BN [P-6m2], +1.5% biaxial strain in the (0001) plane
functional: vdW-DF
lowest ω_opt(Γ) (< 0 if imaginary): -31.54 cm⁻¹

Ag2CoAl [P4/mmm]
functional: DFT-PBEsol
remark: without LO-TO splitting
highest phonon wavenumber at q = 0 (without LO–TO splitting): 274 cm⁻¹

SbAlP2 [R3m, #160]
functional: MACE-MPA-0 (machine-learned potential)
remark: without LO-TO splitting
highest phonon wavenumber at q = 0 (without LO–TO splitting): 380 cm⁻¹

NiSi2 [Fm-3m, #225], +2% (111) biaxial strain, out-of-plane dimension fixed
functional: SevenNet-l3i5 (machine-learned potential)
remark: without LO-TO splitting
highest phonon wavenumber at q = 0 (without LO–TO splitting): 255 cm⁻¹